DFT results

PBEsol predicts that monoclinic AsBa₄ClSe₂ [P2/m] has a vt (polycrystal) of 2.051 km/s and a θD^el of 207.6 K.
PET-OMat-S (machine-learned potential) predicts that monoclinic ordered CaPdRuSi₁.₅Ge₀.₅ [C2] has a vt (polycrystal) of 3.183 km/s and a θD^el of 405.5 K.
MACE-MPA-0+D3(BJ) (machine-learned potential) predicts that triclinic ordered ZnSi₀.₅Ge₀.₅P₀.₅As₁.₅ [P1] has a vt (polycrystal) of 2.589 km/s and a θD^el of 311.7 K.
GFN1-xTB (tight binding) predicts that orthorhombic ordered Si₃Sn₀.₅Ge₁.₅C [Fmm2] has a vt (polycrystal) of 3.174 km/s and a θD^el of 392.2 K.
PET-OMAD-S (machine-learned potential) predicts that orthorhombic HfS₄Sn [Pnc2] has a vt (polycrystal) of 2.319 km/s and a θD^el of 278.1 K.
HSE06 predicts that orthorhombic Ge₆La₂NiRh [Amm2] has a vt (polycrystal) of 2.618 km/s and a θD^el of 324.9 K.
PBEsol predicts that BaCdF4 [Cmc21] has a vt (polycrystal) of 1.824 km/s and a θD^el of 237.1 K.
PET-MAD-S 1.6 (machine-learned potential) gives triclinic Mg₃S₂Se₂Te₂Zn₃ [P1] a vt (polycrystal) of 2.290 km/s and a θD^el of 260.2 K.
r²SCAN gives SnPtS4 [Imma] a vt (polycrystal) of 2.415 km/s and a θD^el of 283.4 K.
PBEsol gives orthorhombic Lu₂S₂Te [Immm] a vt (polycrystal) of 2.068 km/s and a θD^el of 227.6 K.
PET-OMat-S (machine-learned potential) predicts that monoclinic Nb₂NiPt₃ [C2] has a vt (polycrystal) of 2.571 km/s and a θD^el of 343.3 K.
r²SCAN gives monoclinic Se₃Sr [Pc] a vt (polycrystal) of 1.661 km/s and a θD^el of 180.1 K.